Simulation summary

rhombohedral ZnMn$_4$F$_{10}$ (R-3m) by r2SCAN+U -> effective mass of holes in the a–b plane 6.4 m₀
tetragonal BaCa$_2$Pt$_2$ (I4/mmm) by DFT (r2SCAN) -> wavelength of the reflectance dip 510 nm, reflectivity at the bottom of the spectral dip 30 %
CsScVF6 (Imma) by r2SCAN+U -> average Bader charge of Cs 0.95 e, average Bader charge of Sc 2.24 e, average Bader charge of V 1.64 e, average Bader charge of F -0.80 e
monoclinic Mg$_2$NiGe$_2$ (C2/m) by DFT (r2SCAN) -> cell volume per atom 16.8 Å³ per atom